Q: What does SCAN give for Rh2ZnIn in P4/mmm (+2% biaxial strain in the (110) plane)?
A: The N(E) within ~0.2 eV of EF is 0.320 states/eV per atom and the mean magnitude of the group velocity on the Fermi surface is 6.399 10⁵ m/s.

Task: estimate the LDA result for BaMgCu2P2 in P-3m1.
Answer: N(E) within ~0.2 eV of EF 0.077 states/eV per atom

Q: What does HSE06 give for VN in P-62m (on the lattice of TiN)?
A: The N(E) within ~0.2 eV of EF is 0.230 states/eV per atom.

Task: estimate the LDA result for LuCu4In in F-43m.
Answer: N(E) within ~0.2 eV of EF 0.105 states/eV per atom